Computed values

dmitryivanovite (calcium monoaluminate), (001)-oriented surface, top layer 2 O, then O by r2SCAN => shift of the outer O atoms toward the vacuum, relative to the slab midplane -0.17 Å